tetragonal ZrS2 (No. 87)
functional: r2SCAN
min. optical phonon freq. at Γ (imag. as negative): 61.47 cm^-1
average lattice thermal conductivity at room temperature: 3.415 W/mK
κ_L (⊥ c, 300 K): 2.222 W/mK
lattice thermal conductivity in the c direction at room temperature: 5.803 W/mK
directionally averaged lattice thermal conductivity at room temperature without isotope scattering: 3.436 W/mK
lab value: ZrS2 (P-3m1): thermal conductivity = 2.22 W/(m K)

SrRuTeO6 (P312), -0.8% uniaxial strain along [0001]
functional: MACE-MPA-0+D3(BJ) (machine-learned potential)
min. optical phonon freq. at Γ (imag. as negative): 122.7 cm^-1

tetragonal ordered Cs0.5Rb0.5AgSe (No. 99)
functional: r2SCAN+D3(BJ)
min. optical phonon freq. at Γ (imag. as negative): 32.13 cm^-1

trigonal Pb2GeSSe5 (No. 156), with the lattice vectors of Sn2GeSSe5
functional: rVV10
min. optical phonon freq. at Γ (imag. as negative): -28.57 cm^-1

LiBa4CuC2O10 (I-42m), +1.5% uniaxial strain along [100], other dimensions held
functional: PBEsol
min. optical phonon freq. at Γ (imag. as negative): 54.64 cm^-1

orthorhombic Sr2Sb2O7 (No. 74), -0.8% equibiaxial strain in (001)
functional: r2SCAN
min. optical phonon freq. at Γ (imag. as negative): 58.55 cm^-1
mean high-frequency relative permittivity: 3.673
isotropically averaged refractive index n(λ → ∞): 1.917

orthorhombic GeHf3C3Sn (No. 38)
functional: PET-OMat-S (machine-learned potential)
min. optical phonon freq. at Γ (imag. as negative): 60.17 cm^-1

tetragonal YAsTe (No. 129), with the lattice vectors of ScAsTe
functional: MACE-MPA-0 (machine-learned potential)
min. optical phonon freq. at Γ (imag. as negative): -66.08 cm^-1

Ca2ZrTiO6 (C2/m), on the lattice of Sr2ZrTiO6
functional: r2SCAN
remark: doubtful: two programs disagree under PBEsol
min. optical phonon freq. at Γ (imag. as negative): -76.83 cm^-1

rhombohedral LaH2I (No. 166), +1.5% shear deformation between [11-20] and [1-100]
functional: r2SCAN+D3(BJ)
min. optical phonon freq. at Γ (imag. as negative): 35.73 cm^-1

triclinic TiAgF6 (No. 2), +1% equibiaxial strain in (001)
functional: MACE-MPA-0 (machine-learned potential)
min. optical phonon freq. at Γ (imag. as negative): 40.11 cm^-1

orthorhombic VNi5 (No. 65)
functional: PBEsol
min. optical phonon freq. at Γ (imag. as negative): 183.0 cm^-1

tetragonal Al2TeSe4 (No. 87)
functional: PBEsol
min. optical phonon freq. at Γ (imag. as negative): 92.72 cm^-1
mean high-frequency relative permittivity: 9.591
average lattice thermal conductivity at room temperature: 4.399 W/mK
κ_L (⊥ c, 300 K): 3.802 W/mK
lattice thermal conductivity in the c direction at room temperature: 5.595 W/mK
directionally averaged lattice thermal conductivity at room temperature without isotope scattering: 4.520 W/mK

trigonal PtPbBiO6 (No. 149), -1.2% equibiaxial strain in (0001)
functional: PBEsol
min. optical phonon freq. at Γ (imag. as negative): 67.00 cm^-1

trigonal Li2SrS2 (No. 164)
functional: PET-OMat-S (machine-learned potential)
min. optical phonon freq. at Γ (imag. as negative): 147.1 cm^-1
average lattice thermal conductivity at room temperature: 4.876 W/mK
κ_L (⊥ c, 300 K): 4.944 W/mK
lattice thermal conductivity in the c direction at room temperature: 4.740 W/mK
directionally averaged lattice thermal conductivity at room temperature without isotope scattering: 4.916 W/mK

tetragonal NaClF (No. 139)
functional: r2SCAN
min. optical phonon freq. at Γ (imag. as negative): 59.57 cm^-1
mean high-frequency relative permittivity: 2.461
isotropically averaged refractive index n(λ → ∞): 1.569
signed birefringence (n_ε − n_ω): 0.360

tetragonal Zr3Cu2 (No. 139), at 4 GPa
functional: r2SCAN
min. optical phonon freq. at Γ (imag. as negative): 106.9 cm^-1

rhombohedral ordered ZnSe0.8Te0.2 (No. 160)
functional: PBEsol
min. optical phonon freq. at Γ (imag. as negative): 33.27 cm^-1
average lattice thermal conductivity at room temperature: 11.19 W/mK
κ_L (⊥ c, 300 K): 12.39 W/mK
directionally averaged lattice thermal conductivity at room temperature without isotope scattering: 11.67 W/mK

hexagonal TiS (No. 194), +1.5% shear deformation between [11-20] and [1-100]
functional: r2SCAN
min. optical phonon freq. at Γ (imag. as negative): 242.4 cm^-1

low quartz (SiO2), +2.25% shear deformation between [1-100] and [0001]
functional: PBEsol
min. optical phonon freq. at Γ (imag. as negative): 117.7 cm^-1

monoclinic YPb2SbO6 (No. 12), +1.5% shear deformation between [001] and [010]
functional: HSE06
min. optical phonon freq. at Γ (imag. as negative): -52.44 cm^-1

cubic BAs (No. 216), -0.8% uniaxial deformation along [110]
functional: PET-OMat-S (machine-learned potential)
min. optical phonon freq. at Γ (imag. as negative): 687.5 cm^-1

monoclinic MgAgAl4 (No. 12), +1.6% equibiaxial strain in (001)
functional: r2SCAN
min. optical phonon freq. at Γ (imag. as negative): 80.93 cm^-1

rhombohedral KMgZnBO3Br2 (No. 146)
functional: PBEsol
min. optical phonon freq. at Γ (imag. as negative): 35.41 cm^-1